According to rev-vdW-DF2, WSnSe4 (P2/m) has a density of 7.136 g/cm3, a mean nearest-neighbor separation of 2.580 Å, a lattice parameter a of 5.799 Å, a cell length b of 3.587 Å, a lattice parameter c of 6.929 Å and a β (conventional cell) of 93.12 deg.
According to DFT-r2SCAN, Sr2Si (Fm-3m) (in the Ca2Si lattice) has a Poisson's ratio ν_H in the Hill approximation of 0.348, an aggregate compressional wave velocity V_P of 4.877 km/s, a polycrystalline shear wave velocity of 2.357 km/s and a θ_D^el of 251.9 K.